According to r²SCAN+rVV10, a C atom (in C4H12NSi; bonded to 3 H and C; one of 2 alike) of the adsorbed product of the step O-H* + SiH2(NEt2)2 → O-SiH2(NEt2)* + HNEt2 on OH-terminated anatase TiO2(001) (4.7 terminal OH nm⁻²) (adsorption density 0.78 nm⁻²) (remark: the real surface's full reconstruction is left out; the product may have lower forms) has a bond length C-H of 1.09 Å, a bond length C-C of 1.52 Å and a height above the adsorbate-free surface's top heavy atom of 3.0 Å.
According to r²SCAN+rVV10, a C atom (bonded to 2 H, C and S) of intact adsorbed EtSH on pristine copper (100) substrate (adsorption density 0.99 nm⁻²) has a bond length C-H of 1.09 Å, a bond length C-C of 1.51 Å, a bond length C-S of 1.83 Å and a height above the adsorbate-free surface's top heavy atom of 3.2 Å.
At the r²SCAN+rVV10 level, a C atom (bonded to 3 H and Si; one of 3 alike) of intact adsorbed SiMe3(OEt) on hydroxylated monoclinic ZrO2(-111) surface (4.5 bridging OH/nm²) (adsorption density 0.75 nm⁻²) (remark: a bond of the surface opens) shows a bond length C-H of 1.09 Å, a bond length C-Si of 1.86 Å and a height above the adsorbate-free surface's top heavy atom of 2.1 Å.
According to r²SCAN+rVV10, a C atom (in C6H14N; bonded to H, N and 2 C; C-N 1.50 Å, C-C 1.53 to 1.54 Å) of the adsorbed product of the step SiH3(NiPr2) → SiH3* + NiPr2* on half-monolayer (2×1) phase of O in triply coordinated sites on W(110) (adsorption density 0.88 nm⁻²) (remark: the product may have lower forms) has a bond length C-H of 1.13 Å and a height above the adsorbate-free surface's top heavy atom of 1.6 Å.